Simulation summary

| compound | system | method | remark | most stable defect charge state with the Fermi energy at the amorphous HfO2 valence-band edge [e] | stable charge state with the Fermi level at the conduction band minimum of a-HfO2 [e] |
|---|---|---|---|---|---|
| O vacancy plus added H and F near the interface between amorphous HfO2 and the amorphous SiO2 beneath it | at a depth of 0.3 Å in amorphous HfO2 from interface 1 | HISS | one site in one model; shallow levels aren't counted | 2 | -2 |
| V_O–2F complex near the interface of a-HfO2 on a-Al2O3 | at a depth of 0.1 Å in amorphous Al2O3 from interface 1 | HSE | one site in one model; shallow levels aren't counted; includes a wider rearrangement of the stack; its depth differs with its charge | 2 | 0.00 |